Computed values

a-Hf18.3Si15O66.7 | r²SCAN+rVV10 (remark: a learned potential made the glass) | clamped-ion relative permittivity 3.21 | ε(0) 9.96
a-Si–O–N (34.7 at.% Si, 56.8 at.% O and 8.5 at.% N) | r²SCAN+rVV10 (remark: a learned potential made the glass) | clamped-ion relative permittivity 2.37 | ε(0) 4.31
a-Sn23.7Zn14.5O61.8 | r²SCAN+rVV10 (remark: a learned potential made the glass) | clamped-ion relative permittivity 4.25 | ε(0) 16.5
a-Si27.8Al3.9Zn3.5O64.9 | r²SCAN+rVV10 (remark: a learned potential made the glass; the cells have voids) | clamped-ion relative permittivity 2.29 | ε(0) 4.63